r2SCAN+rVV10 predicts that a neutral As atom on Ge's site in clean Ge(111)-(2×2) with adatoms (surface supercell of 1.66 nm²) (remark: its electronic state is in doubt) has a mean length of the As atom's bonds to the host (in the top atomic layer (a site that bears an adatom)) of 2.58 Å. r2SCAN+rVV10 gives a neutral As atom on Si's site in 4H-SiC(0001) surface covered with H atoms (simulation cell of area 0.98 nm²) (remark: a state is metallic, and so sensitive to the k-mesh) a mean length of the As atom's bonds to the host (in the top atomic layer) of 1.92 Å, a mean length of the As atom's bonds to the host (in the third atomic layer) of 1.93 Å and a mean length of the As atom's bonds to the host (in the fifth atomic layer) of 1.93 Å. r2SCAN+rVV10 gives a neutral As atom on P's site in H-covered GaP(001)-2×2 (one H atom per surface dimer, 1.18 nm² supercell) a mean length of the As atom's bonds to the host (in the top atomic layer (a covered site)) of 2.45 Å, a mean length of the As atom's bonds to the host (in the top atomic layer (a threefold site next to one anion)) of 2.43 Å, a mean length of the As atom's bonds to the host (in the third atomic layer) of 2.47 Å, a mean length of the As atom's bonds to the host (in the fifth atomic layer) of 2.42 Å, a mean length of the As atom's bonds to the host (in the seventh atomic layer) of 2.43 Å and a mean length of the As atom's bonds to the host (in the ninth atomic layer) of 2.42 Å. r2SCAN+rVV10 predicts that a neutral As atom on Si's site in clean Si(111)-2×2 with adatoms (1.54 nm² cell) has a mean length of the As atom's bonds to the host (in an adatom's place) of 2.59 Å, a mean length of the As atom's bonds to the host (in the top atomic layer (a site that bears an adatom)) of 2.51 Å, a mean length of the As atom's bonds to the host (in the top atomic layer (a threefold site)) of 2.39 Å, a mean length of the As atom's bonds to the host (in the second atomic layer) of 2.45 Å, a mean length of the As atom's bonds to the host (in the third atomic layer) of 2.38 Å and a mean length of the As atom's bonds to the host (in the sixth atomic layer) of 2.41 Å.